compound, symmetry, system, method, remark, formation energy [eV]
CaPb2Te3, P-3m1, "neutral Ca vacancy, 24-atom cell, from the pure elements", PBEsol, -, 4.6
GaB4P4Sb, I-4, "neutral Sb-on-P antisite, 30-atom cell, from the pure elements", r2SCAN+D4, doubtful: it includes the strain energy of another functional's geometry, 1.9
Mo4S5SeTe2, Pm, "neutral Li interstitial, 24-atom cell, from the pure elements", r2SCAN+D3(BJ), -, -1.0
HfTi9Ge6, P312, "neutral Ti vacancy (site 4 of 4), 32-atom cell, from the pure elements", PBEsol, -, 2.5
InAl3As3Sb, P3m1, "neutral Sb antisite on the As site (next to 4 Al), 32-atom host supercell, chemical potentials taken from the elemental phases", PBEsol, -, 0.6
NaBa3SbO6, R-3c, "neutral Sb monovacancy, 44-atom host supercell, chemical potentials taken from the elemental phases", HSE06, doubtful: it includes the strain energy of another functional's geometry, 12.0
Mg3Sc4Cu, P4/mmm, "neutral Mg monovacancy (12-fold site), 32-atom host supercell, chemical potentials taken from the elemental phases", HSE06, doubtful: it includes the strain energy of another functional's geometry, 1.8
MgCuO2, Cmme, "neutral O monovacancy (6-fold site), 32-atom host supercell, chemical potentials taken from the elemental phases", r2SCAN, -, 4.2
TaFe2Ni9, P4/mmm, "neutral Ni monovacancy (site 2 of 4), 48-atom host supercell, chemical potentials taken from the elemental phases", MACE-MPA-0 (machine-learned potential), -, 1.8
HfIrGe, P63mc, "neutral Ir monovacancy, 36-atom host supercell, chemical potentials taken from the elemental phases", BEEF-vdW, doubtful: it includes the strain energy of another functional's geometry, 1.6
ordered Hf0.75Zr0.25O2, Amm2, "neutral O monovacancy (site 5 of 6), 24-atom host supercell, chemical potentials taken from the elemental phases", MACE-MPA-0+D3(BJ) (machine-learned potential), -, 5.9
Zr2Co2Al, Immm, "neutral Zr monovacancy, 30-atom host supercell, chemical potentials taken from the elemental phases", PBEsol, -, 3.5
GdAgCu4, F-43m, "neutral Cu monovacancy, 24-atom host supercell, chemical potentials taken from the elemental phases", PET-OMat-S (machine-learned potential), -, 0.8
Pt3S2Se2Te2, Cm, "neutral Te vacancy (site 2 of 2), 36-atom cell, from the pure elements", HSE06+D3(BJ), doubtful: it includes the strain energy of another functional's geometry, 2.8
HfTiS2Se2, C2/m, "neutral Ti-on-Hf antisite, 36-atom cell, from the pure elements", MACE-MPA-0+D3(BJ) (machine-learned potential), -, 0.9
MgTaPd6, P4/mmm, "neutral Ta monovacancy, 32-atom host supercell, chemical potentials taken from the elemental phases", PBEsol, -, 4.2